Computed values

formula; symmetry; case; method; remark; surface energy per unit area [J/m2]
Nb3S4; P63/m; (11-20) surface; r2SCAN+rVV10; -; 1.12
intermetallic Co14Al; No. 136; (210) surface; r²SCAN; -; 2.34
La16IrSi11; P-4; (100) surface; r²SCAN; perhaps lowered by a distortion; 0.96
Sc2O2(SO3); No. 14; (11-1) surface; r²SCAN; -; 0.76
calcium titanium tin oxide (CaTi2SnO6); No. 38; (011) surface; r²SCAN; -; 0.95
ordered Mg0.4Cd0.6Se; No. 36; (110) surface; r²SCAN; -; 0.38
A15 Nb3Ge; Pm-3n; (100) surface; r²SCAN; -; 2.18
GaB15As8P8; No. 5; (20-1) surface; r²SCAN; may be polar; 1.78
intermetallic ErNb2Fe9; No. 166; (11-20) surface; r²SCAN; -; 2.43
Sr6P3N; No. 14; (100) surface; r²SCAN; -; 0.68
cerium osmium antimonide (CeOs4Sb12); No. 204; (100) surface; r²SCAN; -; 1.01
lithium zinc aluminum selenide (LiZn2AlSe4); No. 121; (102) surface; r²SCAN; -; 0.50
half-Heusler MgAuSn; F-43m; (211) surface; r²SCAN; -; 0.96
gallium aluminum oxide (GaAlO3); No. 33; (010) surface; r2SCAN+rVV10; -; 1.82
YAgSnSb; P4/nmm; (001) surface; r²SCAN; -; 0.89
NaAl(AsO4)F; C2/c; (11-2) surface; r²SCAN; -; 0.98
SnC6P2H18Cl4; No. 14; (11-2) surface; r2SCAN+rVV10; -; 0.16
intermetallic Fe2Al; No. 164; (01-12) surface; r²SCAN; -; 2.31
Sc2GeSe; I41/amd; (100) surface; r2SCAN+rVV10; -; 0.89
Hg2MoO3(SeO3); No. 57; (011) surface; r²SCAN; perhaps lowered by a distortion; 0.33
ordered Ga0.75Al0.25N; No. 6; (013) surface; r²SCAN; -; 2.09
LiBSe2; No. 122; (211) surface; r²SCAN; -; 0.37
tantalum niobium carbide (TaNb2C2); No. 166; (01-18) surface; r²SCAN; -; 2.39
intermetallic Pt2ZnAl; No. 225; (331) surface; r²SCAN; -; 1.31